Simulation summary

With LDA (VWN), we obtain for B2 CdAg a DOS near E<sub>F</sub> (about ±0.2 eV) of 0.251 states/eV per atom.

With PBE, we obtain for Mn<sub>2</sub>HgSn [Pmmm] (remark: not the ground state) a DOS near E<sub>F</sub> (about ±0.2 eV) of 0.797 states/eV per atom, an average v<sub>F</sub> of 3.326 10⁵ m/s, a spin polarization P close to the Fermi level of -43.73 % and a maximum local spin moment of 3.498 μ_B.